Computed values

otherwise Cl-covered Si(001)-2×1, reaction Si3H8(g) → Si2H5* + SiH3* (dissociative adsorption) at the two atoms of one dimer (bare Si and bare Si), 2.36 nm² cell by r2SCAN+rVV10 -> ZPVE correction to ΔE‡ referenced to the adsorbed reactants 0.03 eV, ΔZPE (separated reactants → transition state) 0.05 eV, ΔZPE_ads (pre-reaction state) 0.03 eV, zero-point correction to the reaction energy (from the separated reactants to the product) 0.08 eV
α-cristobalite SiO₂(101) surface with a coverage of 4.9 F/nm², etch step (*O)3SiF + CHF3(g) → (*O)2SiF2 + *OCHF2 (CHF3 breaking the Si-O back bond), 1.63 nm² cell by r2SCAN+rVV10 -> barrier ZPE correction (referenced to the adsorbed initial state) -0.05 eV, ΔZPE (separated reactants → TS) -0.04 eV, vibrational zero-point correction to ΔE_ads of the unreacted molecule 0.01 eV, vibrational zero-point correction to the product energy with respect to the infinitely separated reactants 0.05 eV